Calculated properties

## ScZrBi (space group I4/mmm)
r²SCAN results
density: 7.87 g/cm³
cohesive energy: 4.57 eV/atom
states at Fermi level: 1.07 per eV per atom

## LiSc$_{2}$Mg$_{2}$Ti$_{2}$C (space group R-3m)
GGA-PBEsol results
magnetic moment: 0.00 μB/atom